{"compound": "LiFeSi2O6", "space_group": "P43, No. 78", "method": "r²SCAN+U", "bulk modulus [GPa]": 54}
{"compound": "KF(100) [Fm-3m] on BaSe(100) [Fm-3m]", "method": "r²SCAN+rVV10", "ideal work of separation [J m-2]": 0.325, "shortest nearest-neighbour distance across the interface [angstrom]": 2.81, "potential step due to the interface dipole [eV]": -1.33}